Simulation summary

crystal  symmetry  case  theory  remark  result
beta-Ga2O3  C2/m  Be on Ga's site next to S on O's site, charge 0, spin 1/2, on the Ga site with 4 O at a mean 1.84 Å and the O site with 3 Ga at a mean 1.91 Å, about Cs symmetry, nucleus: S with 1 Be at 2.17 Å and 2 Ga at 2.32 Å, part of the defect and with the most spin  DD-PBE0 on HSE06 geometries  this charge is never the stable one  ³³S nuclear quadrupole coupling constant -38.4 MHz; Voronoi spin population of the atom 0.744 electrons
4H-SiC  P63mc, hexagonal  (S_{C} + F_{i}) complex, 4H polytype, charge 0, spin 1/2, on the hexagonal site of C, about Cs symmetry, nucleus: S with 4 Si at 2.16 to 2.25 Å and 1 F at 2.26 Å, part of the defect, 2.16 Å from the atom with the most spin  r2SCAN on HSE06 geometries  probably depends on the cell's size  ³³S nuclear quadrupole coupling constant 5.47 MHz; Voronoi spin population of the atom 0.022 electrons
alpha-quartz SiO2  -  (Ga_{Si} + S_{O}) complex, charge +2, spin 1/2, about C1 symmetry, nucleus: S with 1 O at 1.58 Å and 1 Si at 2.35 Å, part of the defect and with the most spin  r2SCAN on HSE06 geometries  the sign means little, as η is near 1  ³³S nuclear quadrupole coupling constant -36.0 MHz
wurtzite ZnO  P63mc  Cu on Zn's site next to S on O's site, charge +1, spin 1, about Cs symmetry, nucleus: S with 1 Cu at 2.24 Å and 3 Zn at 2.29 Å, part of the defect, 2.24 Å from the atom with the most spin  r2SCAN on HSE06 geometries  another electronic state than HSE06's  ³³S nuclear quadrupole coupling constant -17.6 MHz; Voronoi spin population of the atom 0.320 electrons
cubic GaP  -  (N_{P} + S_{P}) complex, charge 0, spin 1/2, about Cs symmetry, nucleus: S with 4 Ga at 2.40 to 2.59 Å, part of the defect, 2.59 Å from the atom with the most spin  r2SCAN on HSE06 geometries  this charge is never the stable one  ³³S nuclear quadrupole coupling constant 5.65 MHz; Voronoi spin population of the atom 0.056 electrons
monoclinic ZrO2  -  S_{O} defect, charge +1, spin 1/2, on the O site with 3 Zr at a mean 2.09 Å, about C1 symmetry, nucleus: S with 2 O at 2.34 to 2.60 Å and 4 Zr at 2.45 to 2.94 Å, part of the defect and with the most spin  HSE06  this charge is never the stable one  ³³S nuclear quadrupole coupling constant -32.1 MHz; EFG asymmetry parameter η 0.17; Voronoi spin population of the atom 0.549 electrons; atomic s spin population ρ_s (PAW sphere) 0.014 electrons; l = 1 component of the spin population in the atom's PAW sphere 0.361 electrons; d contribution to the site's PAW-sphere spin magnetisation 0.004 electrons
MgO  Fm-3m  S on O's site, charge +1, spin 1/2, about D2h symmetry, nucleus: S with 6 Mg at 2.31 to 2.33 Å, part of the defect and with the most spin  r2SCAN on HSE06 geometries  -  ³³S nuclear quadrupole coupling constant -29.2 MHz; Voronoi spin population of the atom 0.392 electrons
monoclinic HfO2  P21/c, monoclinic  (La_{Hf} + S_{O}) complex, charge 0, spin 1/2, on the O site with 3 Hf at a mean 2.08 Å, about C1 symmetry, nucleus: S with 2 O at 2.32 to 2.55 Å, 3 Hf at 2.45 to 2.74 Å and 1 La at 2.94 Å, part of the defect and with the most spin  r2SCAN on HSE06 geometries  this charge is never the stable one  ³³S nuclear quadrupole coupling constant -28.5 MHz; Voronoi spin population of the atom 0.532 electrons
wurtzite AlN  P63mc, hexagonal  (S_{N} + Zr_{Al}) complex, charge +1, spin 1/2, about Cs symmetry, nucleus: S with 3 Al at 2.20 Å and 1 Zr at 2.44 Å, part of the defect, 2.44 Å from the atom with the most spin  HSE06  -  ³³S nuclear quadrupole coupling constant 2.92 MHz; EFG asymmetry parameter η 0.22; Voronoi spin population of the atom 0.065 electrons; atomic s spin population ρ_s (PAW sphere) -0.002 electrons; l = 1 component of the spin population in the atom's PAW sphere -0.008 electrons; d contribution to the site's PAW-sphere spin magnetisation 0.019 electrons